Simulation summary

Within r2SCAN meta-GGA, tantalum on the hafnium site neighboring aluminum on the hafnium site in ordered Hf0.5Zr0.5O2 (Pc) (polar o-phase, (001) planes stacked Hf/Zr/Hf/Zr, q = 0) is found to have a Bader charge of O (one atom 2.9 Å from the defect's centre) of -1.30 e, a Bader charge of O (one atom 3.0 Å from the defect's centre) of -1.31 e, a Bader charge of O (one atom 3.2 Å from the defect's centre) of -1.41 e, a Bader charge of O (one atom 3.3 Å from the defect's centre) of -1.31 e, a Bader charge of O (one atom 3.5 Å from the defect's centre) of -1.31 e and a Bader charge of O (one atom 3.7 Å from the defect's centre, the lower in value of 2 sorts there) of -1.39 e.

Hf(NH2)Br2* → Hf(NH)Br2* + H* on Hf/N-terminated HfN(100) was studied in r²SCAN+rVV10//rev-vdW-DF2 (remark: the same calculation in rev-vdW-DF2 missed its lab check; the barrier may be too low, as DFT didn't follow the whole path), where its activation barrier from the adsorbed reactant equals 0.67 eV.

a 3-atom Sb cluster on Ru(0001), with a quarter layer of O in hcp hollows (2×2) was studied in r²SCAN+rVV10 (remark: the slab's magnetism may be an artefact; this method missed its lab check; reactions weren't searched for, so a lower one may exist), where its energy of a form that breaks surface bonds, relative to the lowest intact form equals -0.03 eV.

Antimony on the nitrogen site in 2H-aluminum nitride (charge +1, spin 1/2, about C3v symmetry, nucleus: Al with 4 N at 1.87 to 2.12 Å, 1 Sb at 2.55 Å and 3 Al at 2.61 Å, 2.55 Å from the atom with the most spin) was studied in r²SCAN on HSE06 geometries (remark: the isotropic part lacks core polarization), where its isotropic ²⁷Al hyperfine coupling a equals -25.6 MHz and its axial ²⁷Al hyperfine coupling b (A∥ = a + 2b) equals 8.23 MHz.

the reaction SiHCl3* → SiHCl2* + Cl* on Ni-terminated δ-Ni2Si(100) (axes b < a < c) precovered with 2.9 PF3 per nm² (surface cell area 1.05 nm²) was studied in optB88-vdW//rev-vdW-DF2 (remark: not checked against measurements; the layer rearranges into a higher form than its reference, and a lower one may exist; an adsorbed state may be short-lived; it may split as it lands), where its reaction energy (each species adsorbed separately) equals -0.59 eV.

gaseous Mo(EtCp) (name: (ethylcyclopentadienyl)molybdenum) was studied in binary-encounter-Bethe (BEB) theory on G0W0 levels//ωB97X-D3(BJ) (remark: not checked against measurements), where its electron-impact ionization rate coefficient (Maxwellian electrons, kT = 2 eV) equals 2.8e-15 m³/s, its electron-impact ionization rate coefficient (Maxwellian electrons, kT = 3 eV) equals 1.3e-14 m³/s, its electron-impact ionization rate coefficient (Maxwellian electrons, kT = 5 eV) equals 5.7e-14 m³/s and its electron-impact ionization rate coefficient (Maxwellian electrons, kT = 10 eV) equals 2.2e-13 m³/s.

Within DD-PBE0 on HSE06 geometries, titanium on the zirconium site neighboring scandium on the zirconium site in monoclinic zirconium oxide (charge 0, spin 1/2, about C1 symmetry, nucleus: O with 3 Zr at 2.06 to 2.23 Å, 2.59 Å from the atom with the most spin) (remark: a lower, rearranged state exists) is found to have an isotropic ¹⁷O hyperfine coupling a of -17.2 MHz, an axial ¹⁷O hyperfine coupling b (A∥ = a + 2b) of -16.7 MHz, a quadrupole coupling eQVzz/h of ¹⁷O of -2.07 MHz and a net spin on the atom (in its Voronoi cell) of 0.099 electrons.

Iridium on the silicon site in silicon carbodiimide nitride (Aea2) (μ_Ir − μ_Ir(elemental) = 0 eV, μ_Si − μ_Si(elemental) = -2.98 eV) was studied in r²SCAN with HSE06 band edges (remark: the host itself is unstable; the chemical potentials are unsure; an unsure finite-size correction; not checked against measurements), where its formation energy with Fermi level at valence band top (charge -3) equals 16.10 eV, its formation energy with Fermi level at valence band top (charge -4) equals 21.60 eV and its formation energy with Fermi level at valence band top (charge -5) equals 28.10 eV.

H2 adsorbed on Al-terminated RuAl(100) precovered with 5.6 Cl per nm² (surface cell area 1.07 nm²) was studied in optB88-vdW//rev-vdW-DF2 (remark: the same calculation in rev-vdW-DF2 missed its lab check on clean surfaces; the search may have missed a lower arrangement of the layer), where its adsorption energy (negative if bound) equals -0.20 eV and its change in adsorption energy from the clean surface (positive if weaker) equals -0.14 eV.

Within r²SCAN molecular dynamics, the recoil ejection of H from the surface of Ge(111), with one H on each top Ge atom (kick along the outward normal to the H atom, which has 1 H-Ge bond to the surface and is outermost, 1.25 nm² cell at 0 K) (remark: this method missed its lab check on differences between elements' cohesive energies; from the kinematics of one elastic head-on hit from behind, so not a sputtering threshold) is found to have a minimum He ion energy to give the threshold recoil of 4.93 eV, a minimum Ne ion energy to give the threshold recoil of 17.5 eV, a minimum Ar ion energy to give the threshold recoil of 33.0 eV, a minimum Kr ion energy to give the threshold recoil of 67.5 eV, a minimum Xe ion energy to give the threshold recoil of 105 eV and a minimum electron energy to give the threshold recoil of 1.46 keV.

Zirconium on the aluminum site neighboring yttrium on the aluminum site in alpha-aluminium oxide (R-3c) (charge -1, spin 1, about C1 symmetry, nucleus: Zr with 6 O at 2.09 to 2.22 Å, part of the defect and with the most spin) was studied in r²SCAN on HSE06 geometries (remark: hardly checked against measurements for such a metal; much of the isotropic part may be the PAW potential's error; the isotropic part is numerically unsure by about 3 MHz; the orbital term is left out, and may be large; the isotropic part lacks core polarization; in a test radical the isotropic part was over 25% off the all-electron value), where its isotropic ⁹¹Zr hyperfine coupling a equals 52.8 MHz.

Within B2GP-PLYP-D3(BJ)//ωB97X-D3(BJ), the gas-phase dissociative ionization e⁻ + MnCp(CO)2(PF3) → MnCp(CO)2⁺ + PF3 + 2 e⁻ (remark: not checked against measurements; the double hybrid and the other functionals disagree; a ground state's spin is unsure) is found to have a thermochemical threshold energy at 0 K of 10.32 eV.

Within harmonic transition-state theory on rev-vdW-DF2, the reaction Ir(cyclo[CH2CH2CHCHCH2CHCHCH])(Cp)* → Ir(Cp)* + cyclo[CH2CH2CHCHCH2CHCHCH]* on Ir(100) (remark: this method missed its lab check on barriers; an adsorbate's ring lies on the surface, and has nearly left its metal; a much lower path may exist; an earlier saddle may be higher) is found to have a log10 of the forward rate constant in s⁻¹ (200 °C) of -3.4, a log10 of the forward rate constant in s⁻¹ (300 °C) of -0.5 and a log10 of the forward rate constant in s⁻¹ (400 °C) of 1.5.

Within DD-r²SCAN, the gallium vacancy neighboring calcium on the gallium site in monoclinic gallia (4-fold O-coordinated Ga site (mean distance 1.84 Å) and 6-fold O-coordinated Ga site (mean distance 2.00 Å), total magnetic moment 1 μB for q = -1 and 0 μB for q = -2) (remark: one charge is never the lowest (negative U); the carrier changes its orbital on the way; the host also self-traps holes; from an extrapolated curve; such barriers missed their lab check, and real ones can be far lower) is found to have a classical capture barrier from the configuration-coordinate curves (hole capture at charge -2) of 0.27 eV.

RP-structured Ba4Ti3O10 ((001) film at -2% biaxial strain, space group Fmm2, the ideal Ruddlesden-Popper cell's axes a ≤ b, single domain at 0 K and fixed strain) was studied in DFT (PBEsol) (remark: the same calculation in r2SCAN+rVV10 missed its lab check; functionals disagree on whether it's polar; the soft mode is very sensitive to the pseudopotentials; the cell is polar, so this may be a frozen ferroelectric's response), where its lowest principal static permittivity equals 60.8, its middle principal static permittivity equals 398 and its highest principal static permittivity equals 476.

gaseous Fe(CO)5 (name: pentacarbonyliron) was studied in binary-encounter-Bethe (BEB) theory on G0W0 levels//ωB97X-D3(BJ) (remark: not checked against measurements), where its electron-impact ionization rate coefficient (Maxwellian electrons, kT = 2 eV) equals 4e-16 m³/s, its electron-impact ionization rate coefficient (Maxwellian electrons, kT = 3 eV) equals 2.7e-15 m³/s, its electron-impact ionization rate coefficient (Maxwellian electrons, kT = 5 eV) equals 1.7e-14 m³/s and its electron-impact ionization rate coefficient (Maxwellian electrons, kT = 10 eV) equals 1e-13 m³/s.

The Mn_Al-O_i pair in aluminum (Fm-3m) (supercell size: 108 sites) was studied in PBEsol on rescaled r²SCAN geometries (remark: not checked against measurements; may not be converged with the k-mesh; only an order of magnitude, with no vibrational entropy), where its log10 of the equilibrium pairing constant (the pairs' concentration over the product of the lone atoms', all per host atom, in dilute solution at 100 °C) equals 1.6 and its log10 of the equilibrium pairing constant (the pairs' concentration over the product of the lone atoms', all per host atom, in dilute solution at 400 °C) equals 1.4.

the F-43m InSb host with zinc incorporated at 1.56% of the indium lattice positions (2.3×10²⁰ cm⁻³) (neutral dopant repeated periodically, cell clamped at the dopant-free r2SCAN+rVV10 lattice, SO coupling ignored) was studied in r2SCAN meta-GGA (remark: the same calculation in HSE06 missed its lab check), where its calculated change in the band gap (undoped host with as many holes in jellium) equals 0.002 eV, its rise of the absorption edge (undoped host with as many holes in jellium) equals 0.259 eV, its optical effective mass (undoped host with as many holes in jellium) equals 0.365 m_e and its unscreened plasma energy (undoped host with as many holes in jellium) equals 0.922 eV.

One impact of a neutral 35 eV Ar atom on GaN(0001) with 75% of a monolayer of Cl, counted per top Ga atom (impinging along the normal, 0.1 Å off the middle of the widest gap between top atoms, lateral distances 0.89 Å to Ga sitting 0.1 Å below the top and 0.96 Å to N sitting 0.7 Å below the top, 0 K slab, depths referenced to the host's top atom (positive below, negative above)) was studied in r²SCAN molecular dynamics (remark: one trajectory, not a mean), where its gain in potential energy (at 1 fs) equals -0.03 eV, its gain in potential energy (at 6 fs) equals 0.10 eV, its gain in potential energy (at 11 fs) equals 0.83 eV, its gain in potential energy (at 16.1 fs) equals 2.89 eV, its gain in potential energy (at 21.5 fs) equals 5.47 eV and its gain in potential energy (at 27 fs) equals 7.17 eV.

Within HSE06 hybrid DFT, titanium on the silicon site neighboring beryllium on the silicon site in 4H-silicon carbide (4H polytype, charge 0, spin 1, on the hexagonal site of Si and the quasi-cubic site of Si, about Cs symmetry, nucleus: Si with 4 C at 1.86 to 1.90 Å, 1.86 Å from the atom with the most spin, mean of 2 alike) (remark: the isotropic part lacks core polarization) is found to have a principal ²⁹Si hyperfine value (smallest in size) of 12.3 MHz, a principal ²⁹Si hyperfine value (middle in size) of 12.7 MHz and a principal ²⁹Si hyperfine value (largest in size) of 13.1 MHz.

Within ωB97M-V/C-PCM//B3LYP-D4, the aqueous cleavage of the Si-N bond of SiF3-NHSiH3 (a cluster model of silicon nitride) by H3PO4 (4 further explicit waters, etchant at 1 mol/L, associative path) (remark: this method missed its lab check) is found to have a Gibbs energy of the first transition state relative to the separated reactants (Si-O forms, 25 °C) of 25.9 kJ/mol, a Gibbs energy of the first intermediate relative to the separated reactants (adduct, 25 °C) of 2.4 kJ/mol, a Gibbs energy of the second transition state relative to the separated reactants (H transfer, 25 °C) of 25.3 kJ/mol, a Gibbs energy of the second intermediate relative to the separated reactants (adduct, 25 °C) of -3.3 kJ/mol, a Gibbs energy of the third transition state relative to the separated reactants (Si-O forms, 25 °C) of 12.6 kJ/mol and a Gibbs energy of the third intermediate relative to the separated reactants (adduct, 25 °C) of -34.7 kJ/mol.

Within r2SCAN meta-GGA, cubic BN (F-43m) with Si on 1.56% of the N sites (1.3×10²¹ cm⁻³) (periodic array of neutral dopants, at the undoped r2SCAN lattice, site symmetry 3m, no spin-orbit coupling) (remark: not checked against measurements; another form is close in energy, and other methods may prefer it) is found to have a shift of the valence band edge on doping (aligned at the host's cores) of -0.177 eV, a spectral weight kept by the valence band edge of 82 %, a share of the valence band edge on Si of 1.1 %, a spin splitting of the valence band edge (minority minus majority) of 0.026 eV, a shift of the conduction band edge on doping (aligned at the host's cores) of -0.001 eV and a spectral weight kept by the conduction band edge of 98 %.

Within r²SCAN+rVV10, a bilayer of PtSSe (S-Pt-Se from the bottom) on PtSSe (Se-Pt-S from the bottom) sliding from AcB CbA to AcB AcB stacking (sites labeled bottom to top, uppercase for anions and lowercase for cations) (remark: not checked against measurements) is found to have a peak interlayer shear stress (out of AcB AcB stacking) of 1103 MPa.

Within r²SCAN ΔSCF on r²SCAN+rVV10 geometries, an N atom (in a molecule with no bond to the surface; bonded to 2 C and Zr; accepting an H bond from O; one of 3 alike) of intact adsorbed ZrCp(NMe2)3 on (101)-oriented α-cristobalite SiO2 with a single-silanol surface concentration of 4.9 × 10¹⁴ cm⁻² (0.61 nm⁻² coverage) (remark: its lab check passed, but had no case like this; at best metastable, as a reacted form is lower) is found to have a core-level N 1s binding energy (from the vacuum level of the adsorbate-free surface, calibrated to one measured line) of 403.58 eV.

Within ωB97M-V//r²SCAN+rVV10, the etch reaction MgO(s) + 2 HCl(g) + DME(g) → MgCl2(DME)(g) + H2O(g) (DME = 1,2-dimethoxyethane) of bulk MgO crystal (Fm-3m) (remark: only r2SCAN+rVV10 has a lab check's verdict) is found to have an overall reaction energy per atom removed of -0.41 eV.

Sb on Mg's site in MgZnSe2 (P-4m2) (an ordered alloy, in the growth that favours it most, with chemical potentials relative to the elements of 0 eV for Sb and -2.46 eV for Mg) was studied in r²SCAN+rVV10 with HSE06 band edges (remark: not checked against measurements), where its formation energy with Fermi level at valence band top (charge +2) equals -0.74 eV, its formation energy with Fermi level at valence band top (charge +1) equals -0.15 eV, its formation energy with Fermi level at valence band top (charge 0) equals 1.93 eV, its formation energy with Fermi level at valence band top (charge -1) equals 4.68 eV and its formation energy with Fermi level in mid gap equals 1.32 eV.

Migration of the gallium interstitial in vanadium mononitride (P-6m2) was studied in PBEsol on r²SCAN geometries (remark: not checked against measurements), where its migration barrier (in all three dimensions) equals 1.88 eV and its solution energy at the highest saddle (against bulk Ga) equals 12.62 eV.

Al3Ni2 (P-3m1) (D5_13, shear on the (10-11) plane in the [-12-10] direction, remaining stresses relaxed to zero) was studied in r2SCAN meta-GGA (remark: the indices depend on the axes' setting, which may be turned 180° about c from the usual one), where its strain normal to the plane (at 1.4% shear strain) equals 0.0 %, its strain normal to the plane (at 3.5% shear strain) equals 0.0 %, its strain normal to the plane (at 7% shear strain) equals 0.1 %, its strain normal to the plane (at 10.5% shear strain) equals 0.1 %, its strain normal to the plane (at 14% shear strain) equals 0.2 % and its strain normal to the plane (at 17.5% shear strain) equals 0.3 %.

Within DD-PBE0 on HSE06 geometries, vanadium on the lanthanum site in A-lanthanum(III) oxide (charge +1, spin 1/2, about Cs symmetry, nucleus: La with 7 O at 2.32 to 2.73 Å, 3.39 Å from the atom with the most spin) is found to have a net spin on the atom (in its Voronoi cell) of 0.003 electrons.

the V_O + 2H defect close to the β-Ga2O3(-201)/amorphous SiO2 interface (site 1.0 Å deep in the β-Ga2O3 layer from interface 1) was studied in HSE06 hybrid DFT (remark: one site in one model; not checked against measurements), where its binding energy (positive if bound) relative to 2 free H atoms (charge +1 before and after) equals 5.75 eV, its binding energy (positive if bound) relative to 2 free H atoms (charge 0 before and after) equals 4.62 eV and its binding energy (positive if bound) relative to 2 free H atoms (Fermi level at the CBM of β-Ga2O3) equals 4.62 eV.

Within DFT (PBEsol), chromium on the aluminum site in zinc blende aluminium phosphide (charge state +1, 2 unpaired electrons) is found to have an on-site force constant of Cr (in any direction) of 13.6 eV/Å².

The reaction AsH3(g) → AsH2* + H* (dissociative adsorption; AsH2 goes to the Al atom and H to the As atom) at two bonded surface atoms (bare Al and bare As) on bare GaAs(110) surface (1.35 nm² surface cell) was studied in r²SCAN+rVV10, where its Bader charge of the reacting Al atom at the transition state equals 2.06 e and its Bader charge of the reacting H atom at the transition state equals -0.32 e.